| compound | space group | case | theory | remark | result |
|---|---|---|---|---|---|
| clean Cu(111) vs. amorphous SiO2 with 4.1 OH/nm² | - | initial uptake of HfI4 after the inhibitor (dimethylamino)trimethylsilane (100 Pa; a layer with a one-molecule gap in each cell wherever it stays), gas-phase precursor at a pressure of 10 Pa | transition-state theory on rev-vdW-DF2//r2SCAN+rVV10 (no better than guessing on published processes) | this method missed its lab check on sticking probabilities; first steps on ideal surfaces, not a film's selectivity; one patch of a glass that a learned potential made; the reference surface relaxed to a lower form; the slab has a lower form; this approach missed its lab check on selectivity; uptake on Cu(111) may be too high; uptake on SiO2 may be too high | log10 of the uptake rate on Cu(111) over that on SiO2 (150 °C) 6.2; log10 of the uptake rate on Cu(111) over that on SiO2 (250 °C) 6.0 |
| Si dangling bond (three O back bonds) near the SiO2/Si(001) interface (model 2) | - | 2.6 Å into the amorphous SiO2 from interface 1, total charge 0, reaction: Si-H → bare Si + H on a nearby anion | HISS + transition-state theory with a kT/h prefactor | one path at one site in one model; the products have a lower arrangement; the same calculation in HSE06 missed its lab check | log10 of the zero-point-corrected reverse rate per second (at 125 °C) 2.7; log10 of the zero-point-corrected reverse rate per second (at 400 °C) 7.1 |
| TaC | Fm-3m | V_C–Cl complex, Cl coordinated by 6 Ta and 12 C | r2SCAN | - | Bader charge of Cl -0.88 e; Bader volume of Cl 15.1 Å³ |
| the gas-phase reaction Al(CH2CHCH2)(CH3)2 → Al(CH3) + CH3CH2CHCH2 | - | - | PBE0-D3(BJ) | not checked against measurements | reaction enthalpy at 298 K 170.2 kJ/mol; reaction entropy at 298 K and 1 bar 135 J/(mol K) |
| gas-phase dissociative ionization e⁻ + GaCl2(OiPr) → GaCl2⁺ + OiPr + 2 e⁻ | - | - | ωB97M-V//ωB97X-D3(BJ) | not checked against measurements | thermochemical threshold energy at 0 K 11.81 eV |
| the reaction CHOH* → COH* + H* on Al-terminated γ-TiAl(110) | - | - | RPBE//rev-vdW-DF2 | not checked against measurements | reaction energy (each species adsorbed separately) -0.51 eV |
| the aqueous conversion of [Zn(CH2N5)(OH)(H2O)2] (distorted tetrahedral, singlet, ligand bound by 1 ring N) to [Zn(CH2N5)(OH)(H2O)3] (trigonal bipyramidal, singlet, ligand bound by 1 ring N) | - | balanced by liquid water; ligand, in any protonation state: 5-aminotetrazolate | ωB97M-V/SMD//B3LYP-D4 with no outer waters | not checked against measurements | standard Gibbs energy change at 25 °C 3.4 kJ/mol |
| gas-phase dissociative electron attachment e⁻ + AsMe2(NCO) → AsMe2⁻ + NCO | - | - | ωB97M-V//ωB97X-D3(BJ) | not checked against measurements | thermochemical threshold energy at 0 K 2.84 eV |
| aqueous-phase silicon–nitrogen bond hydrolysis assisted by H2SO4 in silicon nitride modeled as the Si(NH2)3-NHSiH3 cluster | - | 3 additional explicit water molecules, 1 M preassociated etchant, associative pathway | PBE0-D3(BJ)/SMD//B3LYP-D4 | this method missed its lab check; the vibrations don't confirm a saddle | Gibbs energy of the sixth transition state relative to the separated reactants (H transfer, 25 °C) -79.6 kJ/mol |
| gas-phase dissociative ionization e⁻ + SiH2Ph → SiH2⁺ + Ph + 2 e⁻ | - | - | r2SCAN-D4//ωB97X-D3(BJ) | not checked against measurements | thermochemical threshold energy at 0 K 12.28 eV |
| clean tungsten (110) surface | - | H2O adsorbed on a full inhibitor layer of acetylacetone (enol) (bound by Hacac → C5H7O2* + ½ H2; 2.7 per nm²), cell footprint 1.48 nm² | r2SCAN+rVV10 | this method missed its lab check on layers' densities and losses | molecular adsorption energy (negative if bound) -0.41 eV |
| amorphous SiO2 with 4.1 OH/nm² | - | reaction C2F3O2* + H* → CF3COOH at a full inhibitor layer of CF3COOH (bound by CF3COOH + OH* → C2O2F3* + H2O; 3.4 per nm²), cell footprint 1.45 nm² | transition-state theory on HSE06-D3(BJ)//r2SCAN+rVV10 | r2SCAN+rVV10 missed its lab check on layers' densities and losses; a lower path may exist; one patch of a glass that a learned potential made; the adsorbed product is no minimum; the loss may only thin the layer; the products lie above the transition state; the slab has a lower form | log10 of the net rate per site in s⁻¹, ignoring competing reactions (150 °C) 2.6; log10 of the net rate per site in s⁻¹, ignoring competing reactions (250 °C) 5.5; log10 of the net rate per site in s⁻¹, ignoring competing reactions (350 °C) 7.2; log10 of the net rate per site in s⁻¹, ignoring competing reactions (450 °C) 8.1 |
| the aqueous cleavage of the Si-H bond of Si(OSiH3)3-H (a cluster model of silicon's native oxide) by two HF | - | 3 further explicit waters, etchant at 1 mol/L, its parts already together, associative path | r2SCAN-D4/SMD//B3LYP-D4 | this method missed its lab check | Gibbs energy of the reactant complex relative to the separated reactants (25 °C) 38.9 kJ/mol; Gibbs energy of the first transition state relative to the separated reactants (Si-F forms and 2 H transfers, 25 °C) 62.6 kJ/mol; Gibbs energy of the intermediate relative to the separated reactants (adduct, 25 °C) 54.1 kJ/mol; Gibbs energy of the second transition state relative to the separated reactants (Si-H breaks and 2 H transfers, 25 °C) 74.9 kJ/mol; Gibbs energy of the product complex relative to the separated reactants (25 °C) -61.9 kJ/mol |
| ionizing electron–molecule collision e + Ag(PH3) → PH3 + Ag⁺ + 2e in the gas phase | - | - | PBE0-D3(BJ)//ωB97X-D3(BJ) | not checked against measurements | thermochemical threshold energy at 0 K 7.85 eV |
| wurtzite GaN | P63mc | Ca on Ga's site next to interstitial H, charge 0, Cs symmetry, local vibrational mode: the 4th highest of 4, mostly of atoms other than the defect's H, in a phonon gap | r2SCAN | its lab check passed, but had no case like this | harmonic wavenumber 510 cm-1; harmonic wavenumber (D in place of the defect's H) 499 cm-1; harmonic wavenumber (¹⁵N in place of ¹⁴N at an N 1.02 Å from the defect's H) 499 cm-1 |
| reaction Al(CH3)(Cp)* → Al(Cp)* + CH3* on Al/Sc-terminated Al3Sc(111) | - | - | optB88-vdW//rev-vdW-DF2 | this method puts whole depositions too far uphill | reaction energy (each species adsorbed separately) 0.04 eV |
| SiH(CH3)3 on Si/Ru(0001) at an Si precoverage of 11.8 atoms/nm² | - | 1.02 nm² of surface per periodic cell | r2SCAN+rVV10//rev-vdW-DF2 | the same calculation in rev-vdW-DF2 missed its lab check on clean surfaces; the surface itself rearranges; the layer rearranges into a lower form than its reference | adsorption energy (negative if bound) -0.51 eV |
| single Cu adatom on Cl-covered Ir(111) (θ_Cl = 0.25 ML) | - | - | PBEsol | not checked against measurements; the adatom is metastable, as it's lower once it enters or rearranges the surface; it may sink or react before it hops; it has partly or wholly broken a bond of the surface; the added element's arrangement is assumed | hopping diffusion barrier in the easiest direction 0.466 eV |
| a-InGaZnO (In:Ga:Zn = 3:1:2) | - | O atom (bonded to 2 In and 1 Ga; 3.86 Å from the defect) at interstitial H (charge +1; as a hydroxyl; nearest metals Zn at 2.5 Å, In at 2.5 Å, Zn at 2.7 Å, In at 2.8 Å and Ga at 3.5 Å) | r2SCAN | not checked against measurements; a learned potential made the glass; includes a lasting rearrangement of the glass; without the cell's charged background, about 0.2 eV higher per unit of positive charge; with the core hole its sign may differ | initial-state O 1s binding-energy shift (relative to its element's mean in the defect-free film) 0.20 eV; initial-state O 1s binding-energy shift (relative to the same atom without the defect) 0.05 eV |
| gas-phase dissociative electron attachment e⁻ + Hf(NMe2)3(OH) → Hf(NMe2)2(OH)⁻ + NMe2 | - | - | r2SCAN-D4//ωB97X-D3(BJ) | not checked against measurements | thermochemical threshold energy at 0 K 3.64 eV |
| H interstitial in amorphous In-Zn-O (In:Zn = 5:1) | - | 174-atom model no. 2 | HSE06 (relaxed in HSE06) + transition-state theory with r2SCAN prefactors | a learned potential made the glass; the activation energy is too high, to judge by measurements | log10 of the defect's diffusivity in cm²/s (charge +1, at 100 °C) -15.5; log10 of the defect's diffusivity in cm²/s (charge +1, at 200 °C) -12.5; log10 of the defect's diffusivity in cm²/s (charge +1, at 300 °C) -10.6; log10 of the defect's diffusivity in cm²/s (charge +1, at 400 °C) -9.2 |
| gaseous Mg(OEt) | - | name: ethoxomagnesium | CCSD(T)//ωB97X-D3(BJ) | not checked against measurements | vertical ionization energy 7.38 eV; adiabatic ionization energy 7.29 eV; vertical electron affinity 1.15 eV; adiabatic electron affinity 1.24 eV; anion vertical detachment energy 1.30 eV |
| amorphous InGaZnO4 with 6.9 OH groups/nm² | - | C atom (in C2H7InNO; bonded to 3 H and N; one of 2 alike) of the adsorbed product of the step O-In(NMe2)2* + H2O → O-In(NMe2)(OH)* + HNMe2 (earlier: In(NMe2)3 monomer binds at O-H and loses NMe2 as HNMe2), adsorbed at an areal density of 0.86/nm² | r2SCAN ΔSCF on r2SCAN+rVV10 geometries | not checked against measurements; one small patch, and a learned potential made the glass; the surface is metastable, as it has a lower form; the product may have lower forms | core-level C 1s binding-energy shift (relative to C bonded to 3 H and N in gaseous In(NMe2)3) -0.19 eV; initial-state part of the C 1s shift (relative to C bonded to 3 H and N in gaseous In(NMe2)3) 0.68 eV; final-state (screening) part of the C 1s shift (relative to C bonded to 3 H and N in gaseous In(NMe2)3) -0.87 eV |
| MoSi2 | I4/mmm | freestanding 1.65-nm-diameter nanowire oriented along the [110] direction, 72-atom Mo24Si48 repeat unit | PBEsol on rescaled r2SCAN geometries | this method missed its lab check on elements' work functions | work function 4.45 eV |
| SiCl3N(CH3)2(ads) → SiCl2N(CH3)2(ads) + Cl(ads) on Si-terminated NbSi2(10-12) | - | - | harmonic transition-state theory on rev-vdW-DF2 | this method missed its lab check on barriers | log10 of the forward rate constant in s⁻¹ (200 °C) 6.4; log10 of the forward rate constant in s⁻¹ (300 °C) 7.3; log10 of the forward rate constant in s⁻¹ (400 °C) 8.0; log10 of the backward rate constant in s⁻¹ (300 °C, per site at unit coverages) -4.9; log10 of the reaction probability per collision from the gas (300 °C) -4.6 |
| the gas-phase dissociative ionization e⁻ + ZrFCl2 → ZrFCl⁺ + Cl + 2 e⁻ | - | - | CCSD(T)//ωB97X-D3(BJ) | not checked against measurements | thermochemical threshold energy at 0 K 12.59 eV |
| interstitial O in amorphous In-Ga-Zn-O with an In:Ga:Zn atomic ratio of 1:1:4 | - | charge 0, as a peroxide ion, with O bonded to Zn at 1.94 Å, Zn at 2.02 Å, Zn at 2.26 Å, and O bonded to In at 2.11 Å, In at 2.19 Å | r2SCAN | a learned potential made the glass | O-O bond length 1.467 Å; highest harmonic wavenumber of the defect's atoms, with the host held 909 cm-1; mean Bader charge of that O -0.70 e |
| amorphous-phase TiO2 | - | one H2O molecule | r2SCAN on r2SCAN+rVV10 geometries | not checked against measurements; a learned potential made the glass; for the intact gas, which may also react with the glass | solution energy at the lowest site (from the free gas, negative if bound, median over 5 cells) -0.51 eV |
| gas-phase reaction GaCpMe2 → GaMe2 + Cp | - | - | r2SCAN-D4//PBE0-D3(BJ) | not checked against measurements | bond dissociation enthalpy at 298 K 278.2 kJ/mol |
| L12-ordered CuAu3 | - | J ∥ [001] on (110), single crystal, Fuchs-Sondheimer-type diffuse surfaces with p = 0 | r2SCAN + a Boltzmann size-effect model | not checked against measurements; its bulk resistivity comes from a calculation that missed its lab check | thin-film resistivity at 295 K (5 nm thick) 14.6 μΩ cm; thin-film resistivity at 295 K (10 nm thick) 10.1 μΩ cm; thin-film resistivity at 295 K (20 nm thick) 7.53 μΩ cm |
| cuprite Cu2O | - | Na(Cu) | r2SCAN with HSE06 band edges | - | only stable charge 0.00 e |
| Ta2N | P-31m | interstitial Cl, another low site, Cl next to 6 Ta and 8 N, 2.16 Å from the nearest ideal Ta site | r2SCAN | - | Bader charge of Cl -0.91 e; Bader volume of Cl 13.8 Å³ |